DFT results

| crystal | space group | case | theory | remark | calculated smallest direct gap [eV] |
|---|---|---|---|---|---|
| Na6PbO5 | I4mm | (100) surface, 11.7 Å film | DFT-HSE06 | - | 0.872 |
| orthorhombic TiPtGe2 | Pmn2_1, No. 31 | (100)-oriented surface, 3.7-Å-thick slab | DFT-PBEsol | doubtful: the gap is so narrow that the bands may be crossed or inverted | 0.077 |